First-principles data

Sc3Ga4Ge2 (P-62m), (10-10) surface, 17.8 Å film by HSE06 -> calculated band gap 0.00 eV
LaCoGeN (P4/nmm) by r2SCAN+rVV10 -> calculated band gap 0.00 eV